First-principles data

r2SCAN meta-GGA run on rock-salt ytterbium monosulfide(110) surface, terminated by a half layer of YbS over YbS finished: electron work function = 2.37 eV
r2SCAN meta-GGA run on B2 ScMg(111) surface (space group Pm-3m), terminated by a half layer of Sc over Mg finished: electron work function = 3.30 eV
r²SCAN+rVV10 run on niobium nickel telluride (NbNiTe5) (space group Cmcm), (041) surface plane, terminated by Te (out of NiTe2) over Te, a half layer of Te, Ni, a half layer of Te and Te finished: electron work function = 4.75 eV
r2SCAN meta-GGA run on neodymium nickel germanide (NdNiGe3) (space group Cmmm), (001) surface plane, terminated by NiGe2 over NdGe finished: electron work function = 5.05 eV
r2SCAN meta-GGA run on La3Ni4P4O2(001) surface (space group I4/mmm), terminated by a half layer of P over La finished: electron work function = 5.15 eV
r2SCAN meta-GGA run on Mn-Fe-Al compound MnFe5Al6 (space group Cmmm), (132) surface plane, terminated by MnFe5Al6 over MnFe5Al6 finished: electron work function = 4.70 eV
r2SCAN meta-GGA run on Cr-Rh compound CrRh3 (space group Pm-3m), (100) surface plane, terminated by 2 Rh over CrRh finished: electron work function = 4.92 eV
r2SCAN meta-GGA run on Y2Co17 (space group R-3m), (10-11) surface, ending in Co over YCo2 finished: electron work function = 3.94 eV
r2SCAN meta-GGA run on vanadium telluride (V9Te8) (space group P1), (100) surface plane, terminated by 2 Te over V finished: electron work function = 4.90 eV
r2SCAN meta-GGA run on LaMg4Cu (space group P-62m), (0001) surface, ending in LaMgCu over 3 Mg finished: electron work function = 3.09 eV
r2SCAN meta-GGA run on Ca2MnAlO5 (space group Ima2), (100) surface, ending in Ca over O finished: electron work function = 2.96 eV
r2SCAN meta-GGA run on Y-Rh-Sn compound YRhSn (space group P-62m), (10-10) surface plane, terminated by a half layer of YRhSn over Sn finished: electron work function = 3.79 eV
r2SCAN meta-GGA run on SFRO(001) surface (space group I4/m), terminated by FeReO4 over Sr2O2 finished: electron work function = 4.03 eV
r2SCAN meta-GGA run on Fe-Mn-Ga compound Fe2MnGa (space group I4/mmm), (101) surface plane, terminated by a half layer of Mn over Fe finished: electron work function = 3.75 eV
r2SCAN meta-GGA run on Zr-Ag-Sn compound Zr5AgSn3 (space group P63/mcm), (0001) surface plane, terminated by Zr3Sn3 over Zr2Ag finished: electron work function = 4.01 eV
r2SCAN meta-GGA run on molybdenum manganese boride (Mo2MnB2) (space group P4/mbm), (100) surface plane, terminated by Mn over B finished: electron work function = 3.95 eV
r2SCAN meta-GGA run on Ru2MnAl (space group Fm-3m), (100) surface, ending in MnAl over 2 Ru finished: electron work function = 3.41 eV
r2SCAN meta-GGA run on ZrRhSn (space group P-62c), (11-22) surface, ending in half a plane of Rh over Rh and Sn finished: electron work function = 4.41 eV
r2SCAN meta-GGA run on calcium platinum oxide (Ca4PtO6) (space group R-3c), (01-12) surface plane, terminated by a half layer of O over a half layer of PtO and Ca finished: electron work function = 5.15 eV
r2SCAN meta-GGA run on hafnium zirconium nitride (HfZr5N5) (space group C2/m), (010) surface plane, terminated by HfZr5N5 over HfZr5N5 finished: electron work function = 2.62 eV
r2SCAN meta-GGA run on Sc-Ta-Ru compound ScTaRu2 (space group P4/mmm), (100) surface plane, terminated by a half layer of Ru over ScTa finished: electron work function = 3.26 eV
r2SCAN meta-GGA run on yttrium scandium aluminum carbide (YSc2AlC) (space group P4/mmm), (101) surface plane, terminated by a half layer of YSc over ScAlC finished: electron work function = 2.21 eV
r2SCAN meta-GGA run on Nb-Ru compound Nb2Ru (space group P-3m1), (11-20) surface plane, terminated by Nb2Ru over Nb2Ru finished: electron work function = 4.39 eV
r2SCAN meta-GGA run on ordered ScTe0.5S0.5(01-15) surface (space group R3m), terminated by Te over Sc2S finished: electron work function = 3.40 eV
r2SCAN meta-GGA run on Y3Mg3IrPdCu(11-20) surface (space group P-6), terminated by Y over Mg finished: electron work function = 3.04 eV
r2SCAN meta-GGA run on calcium germanide (Ca5Ge3) (space group I4/mcm), (001) surface plane, terminated by 2 Ca over CaGe2 finished: electron work function = 3.11 eV
r2SCAN meta-GGA run on scandium iridium silicide (Sc4Ir7Si6) (space group Im-3m), (100) surface plane, terminated by Sc4Ir2 over Si finished: electron work function = 4.20 eV
r2SCAN meta-GGA run on platinum aluminum silicide (Pt4AlSi3) (space group Pm), (100) surface plane, terminated by Si over 2 Pt finished: electron work function = 5.00 eV
r2SCAN meta-GGA run on Ti4Ta2C5 (space group C2/m), (001) surface, ending in half a plane of C over Ti2Ta finished: electron work function = 5.06 eV
r2SCAN meta-GGA run on C15 HfFe2(100) surface (space group Fd-3m), terminated by Hf over 2 Fe finished: electron work function = 3.48 eV
r²SCAN+rVV10 run on Hg3SeS2 (space group Cmc21), (001) surface, ending in half a plane of Hg over SeS2 finished: electron work function = 5.08 eV
r2SCAN meta-GGA run on zirconium sulfide (Zr7S12) (space group P-1), (001) surface plane, terminated by Zr over 6 S and 6 Zr finished: electron work function = 3.19 eV